Calculated properties

With LAK ΔSCF on r2SCAN geometries, we obtain for the nearest metal to an H on metal at an O vacancy holding one H (charge -1; with two electrons trapped on metals) in amorphous InGaZnO4 (remark: not checked against measurements; a learned potential made the glass; without the cell's charged background, about 0.2 eV higher per unit of positive charge; most sites may ionize in a larger cell; some sites aren't minima in HSE06; some sites include a lasting rearrangement of the glass; most sites are probably less stable than at charge +1) a core-level Ga 2p binding-energy shift (relative to its element's mean in the defect-free film, mean over 24 sites where that is Ga) of -0.20 eV, a core-level Ga 2p binding-energy shift (relative to its element's mean in the defect-free film, lowest of 24 sites where that is Ga) of -0.67 eV, a core-level Ga 2p binding-energy shift (relative to its element's mean in the defect-free film, highest of 24 sites where that is Ga) of 0.26 eV, a core-level Ga 2p binding-energy shift (relative to its element's mean in the defect-free film, mean over the 13 sites where it's bonded to 3 O and 1 H) of -0.17 eV and a core-level Ga 2p binding-energy shift (relative to its element's mean in the defect-free film, mean over the 10 sites where it's bonded to 4 O and 1 H) of -0.21 eV.

With HSE06 ΔSCF on r2SCAN geometries, we obtain for a Ga atom (neighbours O at 1.86, 1.89, 2.02 and 2.21 Å; H at 1.59 Å; nearest metal Ga at 2.84 Å; 1.59 Å from the defect) at an O vacancy holding two H (charge 0; as two H on metals; the missing O was bonded to 2 Ga and 1 Zn; nearest metals Ga at 1.8 Å, Ga at 2.1 Å, Zn at 2.1 Å, Ga at 3.5 Å and Zn at 3.7 Å) in amorphous Ga-Zn oxide (Ga:Zn = 1:1) (remark: not checked against measurements; a learned potential made the glass) a core-level Ga 2p binding-energy shift (relative to its element's mean in the defect-free film) of 0.29 eV.